{"compound": "BeSi4O9", "space_group": "C2", "method": "DFT (r2SCAN)", "ΔH_f [eV/atom]": -2.99}
{"compound": "Ga16Y7Sb", "space_group": "Cm", "method": "DFT (r2SCAN)", "ΔH_f [eV/atom]": -0.61}